I4/mcm W5Si3(100) on Pca21 HfO2(100); r²SCAN+rVV10 (remark: this method failed a lab check: work of separation); work of separation: 1.63 J/m²
Zn(0001) on Al-terminated AlB2(0001); r²SCAN+rVV10; work of separation: 1.19 J/m²; work of adhesion (at most twice the metal's surface energy): 1.15 J/m²; contact angle: 0 degrees; spacing: 2.31 Å
orthorhombic GeS(100) with a grossite CaAl4O7(100) overlayer; r²SCAN+rVV10; work of separation: 0.51 J/m²; shortest distance across: 1.88 Å; interface dipole: -1.56 eV
Os(0001) on Mo2N(001); r²SCAN+rVV10; work of separation: 4.27 J/m²; work of adhesion (at most twice the metal's surface energy): 4.27 J/m²; contact angle: 80 degrees; spacing: 2.20 Å
tetragonal AlGaAs2(112) [zincblende (110)] with a tetragonal ScVO4(101) overlayer; r²SCAN+rVV10; work of separation: 0.65 J/m²; shortest distance across: 1.83 Å; interface dipole: -0.93 eV
Pa-3 SrN2O6(100) on F-43m GaAs(100); r²SCAN+rVV10; work of separation: 0.33 J/m²; shortest distance across: 2.27 Å; interface dipole: 0.03 eV
P42/nmc HfO2(001) on P-4m2 InGaP2(001) [zincblende (100)]; r²SCAN+rVV10; work of separation: 0.61 J/m²; shortest distance across: 1.94 Å; interface dipole: -0.44 eV
trigonal Se(10-10) with an orthorhombic ZrSi(111) overlayer; r²SCAN+rVV10 (remark: this method failed a lab check: work of separation); work of separation: 1.80 J/m²
Sb(0001) on MoN(0001); r²SCAN+rVV10; work of separation: 0.82 J/m²; work of adhesion (at most twice the metal's surface energy): 0.60 J/m²; contact angle: 0 degrees; spacing: 1.60 Å
Zn(0001) on HfSi2(101); r²SCAN+rVV10; work of separation: 1.67 J/m²; contact angle: 0 degrees; spacing: 1.70 Å
rhombohedral RbErO2(0001) with an orthorhombic W2C(101) overlayer; r²SCAN+rVV10 (remark: this method failed a lab check: work of separation); work of separation: 0.45 J/m²
Fm-3m NdSb(100) on I-4 BPO4(100); r²SCAN+rVV10 (remark: this method failed a lab check: work of separation); work of separation: 0.34 J/m²
tetragonal AgInS2(110) with a cubic ScAl3(110) overlayer; r²SCAN+rVV10 (remark: this method failed a lab check: work of separation); work of separation: 1.72 J/m²
I4/mcm W5Si3(110) on I4/mmm In(110); r²SCAN+rVV10; work of separation: 2.30 J/m²; shortest distance across: 2.86 Å; contact potential: 0.54 eV
P-43m Cu3NbSe4(110) on Fd-3m Mg2GeO4(110); r²SCAN+rVV10; work of separation: 1.32 J/m²; shortest distance across: 1.79 Å; interface dipole: 0.69 eV
Cr(110) on Li2SiO3(100); r²SCAN+rVV10 (remark: this method failed a lab check: a work of adhesion's change between two substrates); work of separation: 0.77 J/m²; work of adhesion (at most twice the metal's surface energy): 0.77 J/m²; contact angle: 139 degrees
cubic MgS(100) with a hexagonal Pt2Si3(10-10) overlayer; r²SCAN+rVV10 (remark: this method failed a lab check: work of separation); work of separation: 0.66 J/m²
monoclinic LuNbO4(110) with a trigonal BaMg2Sb2(10-11) overlayer; r²SCAN+rVV10; work of separation: 1.06 J/m²; shortest distance across: 2.03 Å; interface dipole: 1.37 eV
cubic CdSe(110) with a cubic Y2O3(110) overlayer; r²SCAN+rVV10; work of separation: 0.65 J/m²; shortest distance across: 2.20 Å; interface dipole: -1.47 eV
P-3m1 SrMg2N2(0001) on R-3m B6As(0001); r²SCAN+rVV10; work of separation: 2.49 J/m²; shortest distance across: 1.36 Å; interface dipole: -2.70 eV
cubic PrN(100) with a monoclinic NdSe2(100) overlayer; r²SCAN+rVV10; work of separation: 0.58 J/m²; shortest distance across: 3.14 Å; interface dipole: 1.61 eV
orthorhombic PbZrO3(100) with a monoclinic HfO2(111) overlayer; r²SCAN+rVV10; work of separation: 1.12 J/m²; shortest distance across: 2.05 Å; interface dipole: 0.25 eV
W(110) on AlF3(01−12); r²SCAN+rVV10 (remark: this method failed a lab check: a work of adhesion's change between two substrates); work of separation: 0.59 J/m²; work of adhesion (at most twice the metal's surface energy): 0.59 J/m²; contact angle: 148 degrees
tetragonal Bi2OS2(001) with a trigonal MgO2H2(0001) overlayer; r²SCAN+rVV10; work of separation: 0.33 J/m²; shortest distance across: 2.48 Å; interface dipole: -0.54 eV
P63mc InN(0001)A on P63/mmc YSF(0001); r²SCAN+rVV10; work of separation: 1.27 J/m²; shortest distance across: 2.17 Å
Nb(110) on NbB(010); r²SCAN+rVV10 (remark: this method failed its lab check); work of separation: 4.33 J/m²; work of adhesion (at most twice the metal's surface energy): 4.33 J/m²; contact angle: 42 degrees
trigonal Ta2C(0001) with a cubic LuMg(100) overlayer; r²SCAN+rVV10; work of separation: 3.20 J/m²; shortest distance across: 2.91 Å; contact potential: -1.82 eV
Fdd2 Sr3As4(110) on C2/m Al2O3(100); r²SCAN+rVV10; work of separation: 0.49 J/m²; shortest distance across: 2.48 Å; interface dipole: 0.13 eV
orthorhombic YF3(101) with a tetragonal Ag2BaGeS4(100) overlayer; r²SCAN+rVV10; work of separation: 0.56 J/m²; shortest distance across: 2.55 Å; interface dipole: 0.33 eV
Fm-3m Rb2S(111) on Pmc21 AlInN2(010) [wurtzite (10-10)]; r²SCAN+rVV10; work of separation: 0.70 J/m²; shortest distance across: 2.53 Å; interface dipole: -1.46 eV
tetragonal BaO2(001) with a tetragonal Sr3Ti2O7(001) overlayer; r²SCAN+rVV10; work of separation: 1.24 J/m²; shortest distance across: 2.39 Å; interface dipole: -0.84 eV
rhombohedral BaNiF6(11-20) with a bcc V(110) overlayer; r²SCAN+rVV10 (remark: this method failed a lab check: work of separation); work of separation: 4.33 J/m²